Simulation summary

Calculations on the reaction N-H* + AlHMe2 → N-AlHMe* + CH4 (AlHMe2 = hydridodimethylaluminium) on a-Si3N4 with 4.3 NH2/nm² and 4.3 NH/nm² (lateral cell area: 1.16 nm²) with HSE06-D3(BJ)//r2SCAN+rVV10 (remark: not checked against measurements; its edge-sharing tetrahedra may be unusually reactive; one patch of a glass that a learned potential made; the slab has a lower form) yield a reaction energy (from the separated reactants to the adsorbed products) of -2.28 eV, a reaction energy (from the separated reactants to the separated products) of -2.07 eV and a desorption energy of the gaseous product of 0.22 eV.

With HSE06 on r2SCAN geometries, we obtain for an O atom (bonded to 2 Ga and 1 Zn at 1.83 to 1.94 Å) in low-density a-InGaZnO4 model with ρ = 5.53 g·cm⁻³ (pristine structure from quench run 1) (remark: such values missed their lab check; a learned potential made the glass) a quadrupole coupling C_Q of ¹⁷O of 5.18 MHz.

With RPBE//rev-vdW-DF2, we obtain for the reaction 3 [AlCl3]2(g) + 1/2 [ScI3]2(g) + 6 H2(g) → Al3Sc(s) + 3 AlCl2I(g) + 12 HCl(g) (remark: this method missed its lab check, putting depositions too far uphill) an electronic reaction energy of 14.72 eV, a reaction free energy with each gas at 1 bar (200 °C) of 10.50 eV, a reaction free energy with each gas at 1 bar (300 °C) of 9.65 eV and a reaction free energy with each gas at 1 bar (400 °C) of 8.82 eV.

With r2SCAN on HSE06 geometries, we obtain for substitutional Mg (Mg(Si)) in diamond cubic Si [Fd-3m, cubic] (charge -1, spin 1/2, about C3v symmetry, nucleus: Si with 4 Si at 2.35 to 2.36 Å, 5.77 Å from the atom with the most spin, mean of 3 alike) a net spin on the atom (in its Voronoi cell) of 0.015 electrons.

With rev-vdW-DF2, we obtain for Ga in place of one Mo atom 4.1 Å below the Si-terminated Mo3Si(110) surface a height of Ga above the clean surface's top atoms of -4.08 Å, a displacement of Ga from the lattice site of 0.03 Å, a distance from Ga to the nearest Mo of 2.46 Å, a distance from Ga to the nearest Si of 2.72 Å, a Bader charge of Ga of 0.11 e and a largest displacement of a host atom of 0.06 Å.

With r2SCAN meta-GGA, we obtain for an In atom (neighbours O at 2.08, 2.13, 2.15, 2.18 and 2.21 Å; H at 1.89 Å; nearest metal Zn at 3.13 Å; 1.89 Å from the defect) at an O vacancy holding one H (charge +1; as H on metal; the missing O was bonded to 4 In; nearest metals In at 2.2 Å, In at 2.3 Å, In at 2.5 Å, In at 2.7 Å and Zn at 2.9 Å) in amorphous ternary oxide containing indium and zinc in a mole ratio of 5 to 1 (remark: such values missed their lab check, which had only other elements; a learned potential made the glass) a quadrupole coupling C_Q of ¹¹⁵In of 145 MHz and a field-gradient asymmetry η of 0.63.

With RPBE on r2SCAN geometries, we obtain for Ni substituting for Ru at the (111) coherent twin boundary in cubic Ru [Fm-3m, cubic] (remark: not checked against measurements) a segregation energy (on the site nearest the fault plane, negative if bound) of 0.082 eV and a segregation energy (on the lowest site near the fault, negative if bound) of -0.056 eV.

Calculations on a Zn atom (bonded to 4 O; 3.15 Å from the defect) at an O vacancy (charge +2; the missing O was bonded to 3 In and 1 Zn; nearest metals Zn at 2.3 Å, In at 2.3 Å, In at 2.4 Å, In at 2.7 Å and Zn at 3.1 Å) in non-crystalline In–Ga–Zn oxide with [In]:[Ga]:[Zn] = 10:1:1 with r2SCAN meta-GGA (remark: not checked against measurements; a learned potential made the glass; without the cell's charged background, about 0.2 eV higher per unit of positive charge; with the core hole its sign may differ) yield an initial-state Zn 1s binding-energy shift (relative to its element's mean in the defect-free film) of 0.44 eV and an initial-state Zn 1s binding-energy shift (relative to the same atom without the defect) of 0.16 eV.

With ωB97X-D3(BJ), we obtain for gaseous HfFCl3⁻ (doublet, anion of: trichlorofluorohafnium) a zero-point energy of 0.125 eV, a lowest harmonic wavenumber of 60 cm-1 and a highest harmonic wavenumber of 569 cm-1.

With r2SCAN meta-GGA, we obtain for an O atom (bonded to 4 Zn; 3.18 Å from the defect) at an O vacancy holding one H (charge +1; as H on metal; the missing O was bonded to 1 In and 3 Zn; nearest metals Zn at 1.9 Å, Zn at 1.9 Å, Zn at 2.5 Å, In at 2.7 Å and In at 3.3 Å) in amorphous ternary oxide containing indium and zinc in a mole ratio of 1 to 3 (remark: not checked against measurements; a learned potential made the glass; the structure isn't a minimum in HSE06; without the cell's charged background, about 0.2 eV higher per unit of positive charge; with the core hole its sign may differ) an initial-state O 1s binding-energy shift (relative to its element's mean in the defect-free film) of -0.26 eV and an initial-state O 1s binding-energy shift (relative to the same atom without the defect) of -0.09 eV.

With r2SCAN + a wind-force scattering model, we obtain for the hop of a host Al atom into an adjacent Al vacancy in orthorhombic ZrAl [Cmcm, orthorhombic] (migration path of 2.64 Å, initial-to-final site vector (0, -0.14, 0.5) in crystal coordinates) (remark: this method missed its lab check; not relaxed in its magnetic state; its sign is often wrong in transition metals) an electron-wind coefficient K, the wind's effective charge times the resistivity (negative if pushed along the electron flow) (current along the jump) of -147 μΩ cm, an electron-wind coefficient K, the wind's effective charge times the resistivity (negative if pushed along the electron flow) (current along b) of -92 μΩ cm and an electron-wind coefficient K, the wind's effective charge times the resistivity (negative if pushed along the electron flow) (current along c) of -176 μΩ cm.

With HSE06 ΔSCF on r2SCAN+rVV10 geometries, we obtain for an N atom (bonded to 2 H and C, and to Hf of the surface) of intact adsorbed (3-aminopropyl)triethoxysilane on (-111)-oriented monoclinic HfO2 after surface hydroxylation (2.3 × 10¹⁴ terminal and 2.3 × 10¹⁴ bridging OH groups/cm²) (surface coverage 0.76 nm⁻²) (remark: its lab check passed, but had no case like this; partly dissociated, with a bond stretched by over 18%; a bond of the surface opens) a core-level N 1s binding energy (from the vacuum level of the adsorbate-free surface, calibrated to one measured line) of 405.03 eV.